Simulation summary

compound; space group; case; functional; result
LiAlSe2; I-42d; neutral Al vacancy, Al-rich; r2SCAN meta-GGA; formation energy 5.6 eV
cubic ScRh₃(1 1 1); Pm-3m; -; r2SCAN meta-GGA; ΔE_ads(CO) at the r²SCAN level -2.669 eV